Simulation summary

Formula & Space group & Theory & Result \\
\hline
Mn$_{2}$O(PO$_{4}$) & P-1 & r2SCAN+U & V/N 11.8 Å³ per atom \\
Sr$_{3}$SbN & P6$_{3}$/mmc & r2SCAN+rVV10 shifted to the HSE06 gap & refractive index at 589 nm (E ⊥ c) 3.38; refractive index along the c axis at 589 nm 3.32 \\
Rb2Ag2VTe4 & C222 & r2SCAN+rVV10 & calculated E$_{g}$^SOC 0.00 eV \\
ScHfGe4 & Amm2 & r²SCAN & density of states at the Fermi level 0.26 per eV per atom \\
Mg$_{8}$In$_{3}$Bi$_{2}$ & Cmmm & r²SCAN & mean atoms-in-molecules (AIM) basin volume for Mg 9.3 Å^3; mean atoms-in-molecules (AIM) basin volume for In 48.2 Å^3; mean atoms-in-molecules (AIM) basin volume for Bi 61.8 Å^3 \\
Cm(SO$_{4}$)Cl & P2$_{1}$/c & r²SCAN & V/N 14.8 Å³ per atom \\
LaNi$_{2}$Sn$_{2}$ & P4/nmm & r²SCAN & number of electrons in occupied 5d states per La atom 2.2; occupied La 5d band centre relative to E$_{F}$ -2.39 eV; number of electrons in occupied 4f states per La atom 0.2; occupied La 4f band centre relative to E$_{F}$ -1.60 eV; number of electrons in occupied 3d states per Ni atom 8.9; occupied Ni 3d band centre relative to E$_{F}$ -1.72 eV \\
Ce$_{3}$TiSb$_{5}$ & P6$_{3}$/mcm & r2SCAN+rVV10 & compression modulus 65 GPa \\
Sr$_{2}$LuRhO$_{6}$ & P2$_{1}$/c & HSE06 & calculated direct gap E$_{g}$^dir 1.20 eV \\
Li$_{8}$CoO$_{6}$ & P6$_{3}$cm & r2SCAN+U & T$_{C}$ 15 K; mean-field transition temperature T$_{MF}$ 24 K; T$_{CW}$ 24 K; magnon bandwidth W 4.6 meV; magnon stiffness 9.5 meV Å²; exchange stiffness constant 0.14 pJ/m \\
Ca$_{2}$AgGa$_{6}$Sn & P-4m2 & r²SCAN & calculated E$_{gap}$ 0.00 eV \\
SrCu$_{5}$In$_{2}$ & Immm & r²SCAN & bare conduction-electron plasma energy E$_{p}$ 5.70 eV; lowest of the three principal unscreened plasma energies 5.33 eV; energy of the lowest plasmon mode 11.13 eV; localized surface plasmon resonance quality factor −ε$_{1}$/ε$_{2}$ at 633 nm 1.6; solar absorptance α$_{s}$ (opaque) 25 %; T$_{vis}$ of a 10 nm film 39 % \\